Calculated properties

TaTi2NiSi4 (space group Pm, #6) was studied in PET-OMat-S (machine-learned potential), where its G_Hill equals 68.27 GPa and its isotropic Young's modulus in the Voigt–Reuss–Hill (VRH) scheme equals 178.4 GPa.